First-principles data

compound & space group & theory & remark & calculated bandgap energy [eV] \\
\hline
monoclinic UB$_{4}$O$_{8}$ & C2/c, monoclinic & HSE06 & - & 2.84 \\
trigonal YAl$_{3}$Cl$_{12}$ & P3$_{1}$12, trigonal & HSE06 & - & 5.56 \\
monoclinic MgHfNb$_{2}$N$_{4}$ & P2/m, monoclinic & r²SCAN & - & 0.00 \\
monoclinic GeOSe & C2, monoclinic & HSE06 & - & 2.62 \\
cubic Pd3PrS4 & Pm-3n & HSE06 & 4f levels left out & 0.00 \\
LaPd2F11 & I4/mcm & HSE06 & - & 3.50 \\
monoclinic Ca$_{2}$CrN$_{2}$ & C2/m, monoclinic & r²SCAN & - & 0.00 \\
orthorhombic Sr$_{2}$MnSb$_{2}$ & Pnma, orthorhombic & HSE06 & - & 1.39 \\
tetragonal Y$_{2}$AuAl$_{2}$ & P4/mbm, tetragonal & r²SCAN & - & 0.00 \\
Y8BTe4S3 & R-3m & r2SCAN+rVV10 & - & 0.00 \\
trigonal PrSiBO$_{5}$ & P3$_{1}$, trigonal & HSE06 & 4f levels left out & 7.19 \\
Rb3TeO4F & P-43m & HSE06 & - & 5.10 \\
orthorhombic V$_{3}$MnRh$_{4}$ & Pmc2$_{1}$, orthorhombic & r²SCAN & - & 0.00 \\
FeRu3Si2 & P4/mmm & HSE06 & - & 0.00 \\
orthorhombic KY(BH$_{4}$)$_{4}$ (potassium yttrium borohydride) & Cmcm, orthorhombic & HSE06 & - & 7.32 \\
monoclinic EuSnI$_{4}$ & C2/m, monoclinic & HSE06 & - & 2.44 \\
cubic CuFe$_{2}$Se$_{4}$ & Fd$\bar{3}$m, cubic & HSE06 & - & 0.00 \\
rhombohedral BaAgSeI & R$\bar{3}$m, rhombohedral & r2SCAN+rVV10 & - & 1.85 \\
CaLa2Te2 & P4/mbm & r2SCAN+rVV10 & - & 0.00 \\
trigonal CsSnSbI$_{6}$ & P312, trigonal & r2SCAN+rVV10 & - & 2.25 \\
tetragonal MnAl$_{2}$Te$_{4}$ & I$\bar{4}$2m, tetragonal & HSE06 & - & 1.98 \\
Ca2PtO4 & Pbam & HSE06 & - & 2.81 \\
cubic MgRhIrGe & F$\bar{4}$3m, cubic & HSE06 & - & 0.00 \\
PtRh2S4 & Fd-3m & HSE06 & - & 0.00 \\